| crystal | system | theory | remark | result |
|---|---|---|---|---|
| low-density a-InGaZnO$_4$ (ρ = 5.53 g/cm³) | Ga atom (neighbours O at 1.83, 1.85 and 1.93 Å; H at 1.55 Å; nearest metal Ga at 2.73 Å; 1.55 Å from the defect) at an O vacancy holding one H (charge +1; as H on metal; the missing O was bonded to 3 In and 1 Ga; nearest metals Ga at 1.9 Å, In at 2.5 Å, In at 2.5 Å, In at 2.6 Å and Ga at 3.3 Å) | r²SCAN ΔSCF | not checked against measurements; a learned potential made the glass; without the cell's charged background, about 0.2 eV higher per unit of positive charge | core-electron binding energy shift ΔCEBE of Ga 2p from the Ga mean in the defect-free film 0.32 eV |
| Ga$_2$O$_3$ with an amorphous structure | Ga atom (neighbours O at 1.88, 1.91, 1.97 and 2.35 Å; H at 1.54 Å; nearest metal Ga at 3.08 Å; 1.54 Å from the defect) at an O vacancy holding one H (charge -1; as H on metal; the missing O was bonded to 3 Ga; nearest metals Ga at 1.7 Å, Ga at 1.9 Å, Ga at 2.3 Å, Ga at 3.4 Å and Ga at 3.6 Å) | LAK ΔSCF on r²SCAN geometries | not checked against measurements; a learned potential made the glass; metals trap two of the electrons, and in HSE06 such forms are almost never as stable as charge +1; without the cell's charged background, about 0.2 eV higher per unit of positive charge | core-electron binding energy shift ΔCEBE of Ga 2p from the Ga mean in the defect-free film -0.06 eV |
| Si-I | pair made of a gallium substitutional and a nitrogen substitutional, charge 0, atom: Ga with 3 Si at 2.37 to 2.38 Å and 1 N at 2.93 Å, part of the defect | PBEsol ΔSCF on r²SCAN geometries | such values missed their lab check, which had only other elements; one k-point can split like atoms by about 0.3 eV | Ga 2p binding energy minus that of gallium substituting for silicon in charge state -1 1.09 eV |
| Si3N4 on the polar faces of GaN | Ga atom (bonded to 3 N at 1.92 to 1.98 Å; 1.8 Å from the defect's centre; 0.8 Å into the GaN from the interface at the Ga face (0001) of GaN) at an N vacancy (charge 0; spin moment 1 μB; 1.4 Å into the GaN from the interface at the Ga face (0001) of GaN) in a stack | r²SCAN ΔSCF on HSE06 geometries | atoms' shifts narrowly missed their lab check; one small model of the interface; the mean of any spin-split line; includes a move of the unpaired electrons, which photoemission may not show | Ga 2p core-level shift (CLS) referenced to the same atom in the defect-free cell -0.02 eV |